tetragonal copper cobalt oxide (CuCo<sub>3</sub>O<sub>4</sub>) (P4<sub>2</sub>/mmc, tetragonal) was studied in r2SCAN+U, where its calculated electronic band gap equals 0.84 eV.
Within r2SCAN+rVV10, monoclinic yttrium bismuth oxide (Y<sub>2</sub>BiO<sub>5</sub>) (P2<sub>1</sub>/c, monoclinic) (NM calculation) is found to have a formation energy from the elements of -2.90 eV/atom.
Sc2CrCo3 (P63/mmc) was studied in rev-vdW-DF2, where its formation energy from the elements equals -0.30 eV/atom.
Within r2SCAN+U, Li2CrO3 (Fddd) is found to have a highest magnetic moment on any atom of 1.67 μ_B, a magnetization of 0.00 T and a min(E<sub>non</sub>-FM) − E<sub>FM</sub> of -9 meV per magnetic atom.
The (101) surface of monoclinic Fe<sub>3</sub>Ni<sub>2</sub> intermetallic (C2/m, monoclinic) was studied in PBEsol, where its vacuum work function equals 4.17 eV.
Bi2SiS5 (P21/c) was studied in r2SCAN+rVV10, where its formation energy from the elements equals -0.53 eV/atom.
Within r2SCAN, monoclinic Cr<sub>3</sub>Ge<sub>2</sub>Te<sub>4</sub> (Cm, monoclinic) is found to have a crystallographic density D<sub>x</sub> of 5.67 g/cm³, an energy above the convex hull of competing phases of 424 meV per atom, a cohesive energy (E<sub>coh</sub>) of 2.97 eV/atom and a N(E<sub>F</sub>) of 0.26 per eV per atom.
tetragonal VMo<sub>2</sub>Cr intermetallic (P4/nmm, tetragonal) was studied in r2SCAN, where its magnetization M equals 0.00 μB/atom.